{"formula": "ZnLaC", "sg": "C2/m, no. 12", "case": "Al replacing Zn (Al_Zn), 1 in 8", "xc": "DFT-PBEsol", "substitution energy E_sub [eV]": -0.13}
{"formula": "YAg3Pd8Bi4", "sg": "I4/mmm", "xc": "DFT-PBEsol", "formation energy [eV atom⁻¹]": -0.29}